HISS run on CdSnGePAs (P1), Te substituting for As, 1 in 7 finished: DOS within ~0.4 eV of EF = 0.107 states/eV per atom
HSE12 run on Ti3GaO (Cmcm), Mo_Ti center (site 2 of 2), 1 in 18 finished: DOS within ~0.4 eV of EF = 0.381 states/eV per atom
GGA-PBEsol run on Zr3AlC (Cmcm), neutral C_i center, 30-atom cell finished: DOS within ~0.4 eV of EF = 0.650 states/eV per atom
r²SCAN run on Ni2AgAl3 (P4/mmm), neutral v_Al center (8-fold site), 24-atom cell finished: DOS within ~0.4 eV of EF = 0.398 states/eV per atom
WC run on Ba5Ag2Sn (Fmmm), neutral v_Ag center (site 1 of 2), 32-atom cell finished: DOS within ~0.4 eV of EF = 0.910 states/eV per atom
optPBE-vdW run on HfGaAl2 (I4/mmm), Cd_Al center, 1 in 18 finished: DOS within ~0.4 eV of EF = 0.339 states/eV per atom
r²SCAN+D3(BJ) run on Sc4AsS2 (P2_1/m), Ge_As center, 1 in 4 finished: DOS within ~0.4 eV of EF = 0.551 states/eV per atom
r²SCAN run on La3Pt2Ge4 (C2/m) finished: DOS within ~0.4 eV of EF = 0.466 states/eV per atom